Computed values

## ordered Cd<sub>0.5</sub>Zn<sub>0.5</sub>O (space group P-4m2, no. 115), sheared by +3% between the [110] and [001] axes
DFT-LDA results
average nearest-neighbor distance ⟨d<sub>NN</sub>⟩: 2.010 Å
shortest Zn–neighbor distance in the first coordination shell: 1.959 Å
longest Zn bond length in the first coordination shell: 1.962 Å

## CaSnTi<sub>2</sub>O<sub>6</sub> (calcium tin titanium oxide) (space group Pmm2, no. 25)
DFT (PBE) results
formation energy per atom: -2.71 eV atom⁻¹

## Ta3VO10 (space group Pm)
SevenNet-l3i5 (machine-learned potential) results
remark: without LO-TO splitting
highest phonon wavenumber at q = 0 (without LO–TO splitting): 921 cm-1

## Cs2Ag8Te3Se3 (space group Pmm2)
DFT (PBEsol) results
formation energy per atom: -0.29 eV atom⁻¹

## InCuGa2O4 (space group P-6m2)
DFT (PBEsol) results
volume: 11.8 Å3/atom

## ScZnAlO<sub>4</sub> (scandium zinc aluminum oxide) (space group R3m, no. 160), under biaxial strain of -1.2% in the (0001) plane
DFT (r2SCAN) results
E(ε) − E(0): 3.248 meV/atom
mean in-plane stress σ<sub>∥</sub> (positive = tensile): -4.112 GPa

## ordered W0.5Mo0.5PBr (space group No. 187), P = 1.5 GPa
optB88-vdW results
calculated energy gap: 0.00 eV

## Hf3SnO8 (space group Pmm2), +1% uniaxial strain along [100]
DFT (PBEsol) results
electron effective mass: 0.43 m_e

## CoNiPAs (space group Pmm2, no. 25), at a pressure of 8 GPa
DFT (r2SCAN) results
unit-cell parameter a: 3.431 Å
lattice constant b: 4.881 Å
cell parameter along the c axis: 5.905 Å
calculated density: 7.506 g/cc
average nearest-neighbor distance ⟨d<sub>NN</sub>⟩: 2.294 Å
shortest Co–neighbor distance in the first coordination shell: 2.261 Å

## CrSSe (space group P3m1, no. 156)
DFT (PBEsol) results
net magnetization: 0.72 μB/atom

## ordered Sn<sub>0.5</sub>Ge<sub>0.5</sub>Se, 2D form, in-plane ε<sub>xx</sub> = ε<sub>yy</sub> = +2.4%
rev-vdW-DF2 results
remark: doubtful
longest Sn bond length in the first coordination shell: 2.805 Å

## ordered Ge<sub>0.375</sub>Si<sub>0.625</sub> (space group Cm, no. 8), under biaxial strain of +3% in the (100) plane
DFT (r2SCAN) results
E(ε) − E(0): 21.03 meV/atom
mean in-plane stress σ<sub>∥</sub> (positive = tensile): 5.024 GPa

## W2Mo2S3Te5 (space group Pm)
PET-OMat-S (machine-learned potential) results
remark: doubtful: it includes the strain energy of another functional's geometry
formation energy per atom: -0.39 eV atom⁻¹

## La<sub>3</sub>Pt<sub>3</sub>As<sub>4</sub> (lanthanum platinum arsenide) (space group I-43d, no. 220)
PBEsol+SOC results
electronic density of states near the Fermi level (within about 0.4 eV): 0.804 states/eV per atom

## PbRuO3 (space group Pm-3m), at 10 GPa
DFT (r2SCAN) results
net magnetization: 0.41 μB/atom

## manganese sulfide (space group Cmc2<sub>1</sub>, no. 36), +1.5% axial strain along [100] at fixed cross-section
DFT (PBEsol) results
net magnetization: 0.00 μB/atom